First-principles data

ωB97X-D3(BJ) gives the transition state of the gas-phase ligand exchange Ir(acac)(cod) + Al(CH3)3 → Ir(CH3)(cod) + Al(acac)(CH3)2 (singlet path, step 2 of 2; acac: acetylacetonate, cod: 1,5-cyclooctadiene) an Ir-O bond length (bond that breaks during the reaction) of 2.08 angstrom, a Mayer bond order of the Ir–O bond broken in the reaction of 0.30, an Al-C bond length (bond that breaks during the reaction) of 2.55 angstrom, a Mayer bond order of the Al–C bond broken in the reaction of 0.25, an Ir-C internuclear distance for the bond formed in going from reactants to products of 2.10 angstrom and a Mayer bond order of the Ir–C bond formed in the reaction of 0.82.
ωB97X-D3(BJ) predicts that the product complex of the gas-phase protolysis Ir(acac)(CO)2 + HBr → IrBr(CO)2 + Hacac (singlet; Hacac: acetylacetone (enol), acac: acetylacetonate) has an Ir-O bond length (bond that breaks during the reaction) of 2.12 angstrom, a Mayer bond order of the Ir–O bond broken in the reaction of 0.29, a H-Br bond length (bond that breaks during the reaction) of 4.08 angstrom, a Mayer bond order of the H–Br bond broken in the reaction of 0.00, an Ir-Br internuclear distance for the bond formed in going from reactants to products of 2.46 angstrom and a Mayer bond order of the Ir–Br bond formed in the reaction of 0.72.